Calculated properties

Formula & Space group & System & Theory & Remark & Result \\
\hline
polar orthorhombic ZrO2 (space group Pca2_1) with 3.12% of the cations replaced by Al and 1.56% of the anions replaced by H & - & fully relaxed, single Zr31AlO63H SQS & r²SCAN+rVV10 & - & average Z*_Born(Al) 3.46 e; average Z*_Born(Zr) 5.35 e; average Z*_Born(O) -2.67 e; average Z*_Born(H) -0.90 e \\
hydroxylated (111) facet of bixbyite-structured Y2O3 with 3.1 bridged OH groups/nm² & - & band of the Si-O stretch of O bonded to Si and two Y (one mode per cell) at the reacting site after the step O-H* + SiMe3(NMe2) → O-SiMe3* + HNMe2, 1.9 nm² per periodic cell & r²SCAN+rVV10 & such values missed their lab check in r2SCAN+rVV10; the product may have lower forms & harmonic frequency 954 cm-1; harmonic freq. (deuterated, H → D) 937 cm-1 \\
H at a subsurface interstitial site of the Ni-terminated δ-phase Ni2Si(100) surface & - & axes b < a < c, weakest-bound H of an adlayer of 9.6 atoms/nm² (5 per cell) moved into its most stable site no more than 2.15 Å below the surface, other H atoms left on the surface & rev-vdW-DF2 & - & maximum host-atom displacement induced by all H atoms in the cell 0.27 Å; energy needed to deform the host lattice to accommodate all H atoms in the cell 0.53 eV \\
dissociation of adsorbed CH3OH into adsorbed CH2OH and H on PF3-precovered Ru(0001) (2.9 PF3 per nm²) & - & slab cell with a surface area of 1.02 nm² & harmonic transition-state theory on RPBE//rev-vdW-DF2 & any barrier to entering the layer is left out & log10 of the reactive uptake coefficient at 300 °C, excluding site blocking by the layer -10.1 \\
(0001) surface of β-Si3N4 with 6.0 F/nm² and 6.0 NH/nm² & - & C atom (bonded to 3 H and Al; one of 2 alike) of intact adsorbed AlMe2Cl, adsorbate coverage of 0.67 per nm² & r²SCAN on r²SCAN+rVV10 geometries & - & ground-state partial charge on C from Bader analysis -0.76 e; Bader charge of C with the core hole (hole charge included) -1.37 e; number of electrons gained by the adsorbate on core-hole formation from Bader analysis, which overestimates the charge transfer 0.05; spread of the C 1s initial-state shifts across like atoms (highest minus lowest) 0.06 eV \\
β-Ga2O3 & - & Mo_Ga, Ga site, CN = 4 (O), d_avg = 1.84 Å, M = 0 μB (q = +3), 1 μB (q = +2), metastable at q = +2 & DFT-r2SCAN & such values missed their lab check & luminescence band width at 0 K for capture of an electron by the defect with charge +3 0.46 eV \\
α-cristobalite SiO2(101) with 4.9 single silanols per nm² & - & etch step (*O)3SiCl + HF(g) + H2O(g) → (*O)3SiF + HCl(g) + H2O(g) (HF replacing Cl, with H2O as the proton's relay), 1.63 nm² cell & transition-state theory on r²SCAN+rVV10 & this method missed its lab check on barriers & log₁₀ of the surface reaction rate constant k (s⁻¹) from the adsorbed state at 25 °C -5.8; log₁₀ of the surface reaction rate constant k (s⁻¹) from the adsorbed state at 600 °C 6.0 \\
wurtzite GaN & P6_3mc, #186 & (Mn_Ga–Ca_Ga) defect complex, charge +1, spin 1, about Cs symmetry, nucleus: Ca with 4 N at 2.21 to 2.29 Å, part of the defect, 3.18 Å from the atom with the most spin & DD-PBE0 on HSE06 geometries & the isotropic part lacks core polarization & a_iso for calcium-43 -1.66 MHz; anisotropic ⁴³Ca hyperfine constant b (A∥ = a + 2b) -0.17 MHz \\
parallel bilayer of CdI2-type ZnBr2 on GaSe sliding from AbbA BcA to AbbA CaB stacking & - & stacking written from the bottom layer up, anion sites capitalized, lattice mismatch fully accommodated by strain & DFT (LDA) & not checked against measurements & peak interlayer shear stress (out of AbbA BcA stacking) 246 MPa \\
Si-N bond-breaking reaction in wet etching of silicon nitride by aqueous F⁻ (cluster model SiF3-NHSiH3) & - & 2 extra explicit H2O, [etchant] = 1 M, associative pathway & ωB97M-V/SMD//B3LYP-D4 & this method missed its lab check & Gibbs free energy of the fourth transition state (Si-N bond cleavage) relative to the separated reactants at 25 °C -51.2 kJ mol⁻¹; ΔG of the product complex vs. separated reactants (25 °C) -67.1 kJ mol⁻¹ \\
sulfur-doped InSb (F-43m) with a dopant concentration of 9.0×10²⁰ atoms/cm³ (6.25% of the antimony replaced) & - & neutral dopant repeated periodically, cell clamped at the dopant-free r2SCAN+rVV10 lattice, SO coupling ignored & TASK on r²SCAN geometries & not checked against measurements & Fermi level relative to the conduction band minimum in the rigid-band model of the undoped host with the same number of electrons 1.122 eV; rigid-band DOS at EF of the host at the same n-type carrier concentration 4.5e+21 per eV per cm³ \\
cubic GaP & - & H_i, overall spin moment 0 μB when the defect charge is +1, 1 μB when it is 0, metastable arrangement when it is +1 & DD-r²SCAN & one charge is never the lowest (negative U); such values missed their lab check & lattice relaxation energy in charge state +1, starting from the relaxed structure of charge state 0 0.38 eV; S (q = +1, from the q = 0 geometry) 23; energy of the effective phonon mode at charge +1, 1D configuration coordinate for the +1/0 transition 16 meV; lattice relaxation energy in charge state 0, starting from the relaxed structure of charge state +1 0.41 eV; S (q = 0, from the q = +1 geometry) 22; energy of the effective phonon mode at charge 0, 1D configuration coordinate for the +1/0 transition 18 meV \\